Calculated properties

With r2SCAN, we obtain for La3TiIn12 [P4/mmm] a slope of ln(magnetic moment) vs. ln(volume) of 2.30 and a bulk modulus of elasticity of 56.5 GPa.
With r2SCAN, we obtain for CoDy₂Ge₂ [C2/m, no. 12] (remark: 4f moments left out) a slope of ln(magnetic moment) vs. ln(volume) of 1.48 and a bulk modulus of elasticity of 96.5 GPa.
Calculations on AuFeZr₂ [P4/mmm, no. 123] with r2SCAN yield a slope of ln(magnetic moment) vs. ln(volume) of 1.86 and a bulk modulus of elasticity of 130 GPa.
With r2SCAN+rVV10, we obtain for PtY₈As₃Te₄ [R3̄m, no. 166] a slope of ln(magnetic moment) vs. ln(volume) of 2.00 and a bulk modulus of elasticity of 70.9 GPa.
Calculations on CrBaSe₃ [C222₁, no. 20] with r2SCAN+rVV10 yield a slope of ln(magnetic moment) vs. ln(volume) of 0.46 and a bulk modulus of elasticity of 45.1 GPa.
With r2SCAN, we obtain for Ni₃CoY₂As₄ [P4̄m2, no. 115] a slope of ln(magnetic moment) vs. ln(volume) of 1.16 and a bulk modulus of elasticity of 131 GPa.
With r2SCAN, we obtain for Pd₇Ni₃ [C2/m, no. 12] a slope of ln(magnetic moment) vs. ln(volume) of 0.33 and a bulk modulus of elasticity of 175 GPa.
With r2SCAN, we obtain for Ni₉MnSi₂ [P4/mmm, no. 123] a slope of ln(magnetic moment) vs. ln(volume) of 0.97 and a bulk modulus of elasticity of 217 GPa.
Calculations on TiNb4Sn [Cmmm] with r2SCAN yield a slope of ln(magnetic moment) vs. ln(volume) of 4.02 and a bulk modulus of elasticity of 156 GPa.
Calculations on Ir₂Sc₂O₇ [Fd3̄m, no. 227] with r2SCAN yield a slope of ln(magnetic moment) vs. ln(volume) of 0.03 and a bulk modulus of elasticity of 228 GPa.
Calculations on Fe₂YGeSi [I4mm, no. 107] with r2SCAN yield a slope of ln(magnetic moment) vs. ln(volume) of 0.63 and a bulk modulus of elasticity of 120 GPa.
With r2SCAN+rVV10, we obtain for WNb₂Se₄S₂ [R3m, no. 160] a slope of ln(magnetic moment) vs. ln(volume) of 0.77 and a bulk modulus of elasticity of 38.7 GPa.
With r2SCAN, we obtain for TiScAs [P4/nmm, no. 129] a slope of ln(magnetic moment) vs. ln(volume) of 2.85 and a bulk modulus of elasticity of 115 GPa.
Calculations on V6PdPt [Pm-3] with r2SCAN yield a slope of ln(magnetic moment) vs. ln(volume) of 5.01 and a bulk modulus of elasticity of 198 GPa.
With r2SCAN, we obtain for Ir₃MgBa₄O₁₂ [R3̄m, no. 166] a slope of ln(magnetic moment) vs. ln(volume) of 1.53 and a bulk modulus of elasticity of 109 GPa.
Calculations on Ga₄Co₃Mn [P4/mmm, no. 123] with r2SCAN yield a slope of ln(magnetic moment) vs. ln(volume) of 1.86 and a bulk modulus of elasticity of 146 GPa.